Computed values

[SOGGA] AlB2-type tantalum diboride, substitutional calcium impurity at the tantalum site (CaTa), 1 of 24 replaced: density of states within about 0.4 eV of the Fermi energy = 0.294 states/eV per atom
[mBEEF] trigonal Sr3Pb2Nb4O15 (P3m1, No. 156) (remark: doubtful: it includes the strain energy of another functional's geometry): formation enthalpy = -2.82 eV/atom
[HSE06] trigonal Nb2MoCN2 (P3m1, No. 156), substitutional antimony impurity at the niobium site (SbNb) (next to 3 C and 3 N), 1 of 8 replaced: density of states within about 0.4 eV of the Fermi energy = 0.078 states/eV per atom
[HSE12s] montebrasite (LiHAlPO5), neutral lithium-on-aluminum antisite defect (LiAl) (site 1 of 2), 36-atom supercell: computed width of the largest electronic gap close to E_F = 7.232 eV, computed HOMO-LUMO gap = 0.344 eV, net magnetic moment of the simulation cell (spin only) = 2 Bohr magnetons, largest atomic spin magnetic moment = 0.453 Bohr magnetons